## tetragonal ordered Sn0.75Ge0.25O (space group I4mm)
rVV10 results
remark: doubtful: the cell and its end members may not have kept one structure
mixing energy relative to SnO and GeO in the P4/nmm structure: 6.036 meV atom⁻¹